Computed values

* RuSi (Pm-3m), in tension along [111], other stresses relaxed: r2SCAN (remark: past the first instability in r2SCAN) interatomic distance of the most elongated Ru-Si neighbor pair at 10% strain in tension 2.775 Å, interatomic distance of the most elongated Ru-Si neighbor pair at 12.5% strain in tension 2.838 Å, interatomic distance of the most elongated Ru-Si neighbor pair at 15% strain in tension 2.901 Å, interatomic distance of the most elongated Ru-Si neighbor pair at 17.5% strain in tension 2.964 Å, interatomic distance of the most elongated Ru-Si neighbor pair at 20% strain in tension 3.027 Å, interatomic distance of the most elongated Ru-Si neighbor pair at 22.5% strain in tension 3.091 Å